gamma′-Fe4C (+3% uniaxial strain along [111]) was studied in DFT (PBE), where its length of lattice vector a equals 3.789 Å, its crystallographic density D_x equals 7.191 g cm⁻³, its average nearest-neighbor distance equals 2.044 Å, its shortest C–neighbor distance in the first coordination shell equals 1.895 Å, its longest C–neighbour distance in the first coordination sphere equals 1.895 Å and its mean lateral strain ε_lat equals -1.189 %.
Within r2SCAN meta-GGA, GaAl7P8 in No. 6 (-2% uniaxial strain along [010]) is found to have a length of lattice vector a of 6.371 Å, a unit-cell parameter b of 7.576 Å, a unit-cell parameter c of 6.733 Å, a crystallographic density D_x of 2.587 g cm⁻³, an average nearest-neighbor distance of 2.354 Å and a shortest Ga–neighbor distance in the first coordination shell of 2.355 Å.
Within DFT (PBEsol), alpha-germanium monotelluride (-1.6% biaxial strain in the (0001) plane) is found to have a length of lattice vector a of 4.096 Å, a unit-cell parameter c of 10.63 Å, a crystallographic density D_x of 6.461 g cm⁻³, an average nearest-neighbor distance of 2.810 Å, a shortest Ge–neighbor distance in the first coordination shell of 2.810 Å and a longest Ge–neighbour distance in the first coordination sphere of 3.113 Å. As measured, unstrained GeTe (R3m) has a density of 6.2 g/cm³. As measured, unstrained GeTe (rhombohedral, R3m) has a = 4.17, c = 10.71 Å.
Within DFT (PBEsol), GaInN2 in No. 166 is found to have a length of lattice vector a of 3.138 Å, a unit-cell parameter c of 15.45 Å, a crystallographic density D_x of 8.035 g cm⁻³, an average nearest-neighbor distance of 2.189 Å, a shortest In–neighbor distance in the first coordination shell of 2.296 Å and a longest In–neighbour distance in the first coordination sphere of 2.296 Å.